rutile SnO2 [P42/mnm], interstitial Co, with the pure elements as reservoirs; r2SCAN with HSE06 band edges (remark: a lower state may be missing; an unsure finite-size correction; not checked against measurements); formation energy for EF in the middle of the band gap -0.53 eV; favored charge state for the Fermi level at the gap center 3 e
alpha-Si3N4 [P31c], Cr on Si's site, on the 6c site with 4 N neighbours at a mean 1.74 Å, with the pure elements as reservoirs; HSE (remark: a hybrid suits this metal reservoir poorly; not checked against measurements); formation energy for EF in the middle of the band gap 2.62 eV; favored charge state for the Fermi level at the gap center -1 e; ΔEf(q = +1) with the Fermi energy at the VBM 2.40 eV; ΔEf(q = 0) with the Fermi energy at the VBM 2.75 eV; ΔEf(q = -1) with the Fermi energy at the VBM 5.68 eV
Pb2ZrTiO6 (PZT 50/50) [R3m, rhombohedral], As_Ti, Δμi = 0 for all elements, relative to the elemental phases; rev-vdW-DF2 with HSE06 band edges (remark: not checked against measurements); formation energy for EF in the middle of the band gap 6.26 eV; favored charge state for the Fermi level at the gap center 1 e
zinc-blende AlP [F-43m], interstitial Ti, with the pure elements as reservoirs; r2SCAN with HSE06 band edges (remark: a lower state may be missing; not checked against measurements); formation energy for EF in the middle of the band gap 1.11 eV; favored charge state for the Fermi level at the gap center 1 e